DFT results

[r2SCAN + SOC] C14H15N3O3 (space group P-1, #2): r2SCAN gap with SOC = 2.39 eV
[r2SCAN + SOC] Ag3InGa2Se6 (space group I-4): r2SCAN gap with SOC = 0.68 eV
[r2SCAN + SOC] RuSSe (space group Fdd2, #43): r2SCAN gap with SOC = 0.80 eV
[r2SCAN + SOC] C13H8BrN3O (space group P-1, #2): r2SCAN gap with SOC = 2.66 eV
[r2SCAN + SOC] Au2BaS6Te2 (space group P-1, #2): r2SCAN gap with SOC = 1.88 eV
[r2SCAN + SOC] PaI4F (space group I4/m): r2SCAN gap with SOC = 1.10 eV
[r2SCAN + SOC] F3H2K (space group C2/c, #15): r2SCAN gap with SOC = 8.20 eV
[r2SCAN + SOC] AcAgCl6Cs2 (space group Fm-3m, #225): r2SCAN gap with SOC = 3.90 eV